With r²SCAN, we obtain for V4MoAl in P4/mmm (at 6 GPa) (remark: without LO-TO splitting) a highest Γ-point phonon frequency of 368 cm-1.
Calculations on orthorhombic Li$_{3}$Rh$_{6}$Si$_{2}$Ge in No. 71 with GGA-PBEsol yield a compression modulus of 203 GPa.